Calculations on LiSr₂Nb₅O₁₀ (No. 36) with r2SCAN yield an ε_∞ (r2SCAN) of 7.91.

With r2SCAN, we obtain for BaPbAlTaO₆ (No. 216) an ε_∞ (r2SCAN) of 5.10.

Calculations on Y₃CuSiSe₇ (No. 173) with r2SCAN yield an ε_∞ (r2SCAN) of 7.98.

With r2SCAN, we obtain for Tl₄TiS₄ (No. 14) an ε_∞ (r2SCAN) of 7.26.

Calculations on AgCu₂TaS₄ (No. 111) with r2SCAN yield an ε_∞ (r2SCAN) of 5.30.

Calculations on Ba₃SiTeSe₄ (No. 140) with r2SCAN yield an ε_∞ (r2SCAN) of 5.56.

With r2SCAN, we obtain for Rb₄Sr₂ZrNbO₇N (No. 7) an ε_∞ (r2SCAN) of 3.61.

Calculations on WMoAs₄Te₄ (No. 51) with r2SCAN yield an ε_∞ (r2SCAN) of 13.51.

Calculations on CaZrN₂ (No. 141) with r2SCAN yield an ε_∞ (r2SCAN) of 9.76.

Calculations on Ti₂Ir₂SnTe (No. 122) with r2SCAN yield an ε_∞ (r2SCAN) of 17.05.

Calculations on Cs₂GeSb₂ (No. 72) with r2SCAN yield an ε_∞ (r2SCAN) of 6.69.

Calculations on CsNdTe2 (R-3m) with r2SCAN yield an ε_∞ (r2SCAN) of 5.96.

With r2SCAN, we obtain for ordered Mg₀.₇₅Cd₀.₂₅S (No. 215) an ε_∞ (r2SCAN) of 4.13.

Calculations on Li₃Cu₂Al₅S₁₀ (No. 4) with r2SCAN yield an ε_∞ (r2SCAN) of 4.74.

With r2SCAN, we obtain for HgZn₆O₇ (No. 173) an ε_∞ (r2SCAN) of 5.82.

Calculations on BiAl₅Si₂Te₄ (No. 12) with r2SCAN yield an ε_∞ (r2SCAN) of 8.77.

Calculations on Rb₂MgBr₄ (No. 139) with r2SCAN yield an ε_∞ (r2SCAN) of 2.78.

Calculations on SbI₃Br₂Cl₆ (No. 2) with r2SCAN yield an ε_∞ (r2SCAN) of 4.16.

Calculations on Mg₁₁CdZn₁₂O₂₄ (No. 6) with r2SCAN yield an ε_∞ (r2SCAN) of 3.49.

Calculations on Zn₈In₃Ga₅O₂₀ (No. 160) with r2SCAN yield an ε_∞ (r2SCAN) of 4.08.

Calculations on PbCd₇Cl₁₂F₆ (No. 149) with r2SCAN yield an ε_∞ (r2SCAN) of 3.23.

Calculations on RbCu₃Se₂ (No. 164) with r2SCAN yield an ε_∞ (r2SCAN) of 5.31.

Calculations on KNaBiS₂ (No. 2) with r2SCAN yield an ε_∞ (r2SCAN) of 4.91.

Calculations on Be2SiC2 (P42/nmc) with r2SCAN yield an ε_∞ (r2SCAN) of 6.89.

Calculations on monoclinic Cu₂SiS₃ (No. 9) with r2SCAN yield an ε_∞ (r2SCAN) of 7.89.

Calculations on Rb₂CaCdF₆ (No. 127) with r2SCAN yield an ε_∞ (r2SCAN) of 2.19.

With r2SCAN, we obtain for Li₇BiS₂ (No. 12) an ε_∞ (r2SCAN) of 5.40.

With r2SCAN, we obtain for Sn₃O₄F₄ (No. 14) an ε_∞ (r2SCAN) of 3.14.

Calculations on NbO(AsO4) (P4/n) with r2SCAN yield an ε_∞ (r2SCAN) of 4.07.

Calculations on GaSnF7 (P21) with r2SCAN yield an ε_∞ (r2SCAN) of 2.36.

Calculations on LiBTeO₅ (No. 9) with r2SCAN yield an ε_∞ (r2SCAN) of 3.51.

With r2SCAN, we obtain for PbBe₃O₄ (No. 40) an ε_∞ (r2SCAN) of 4.25.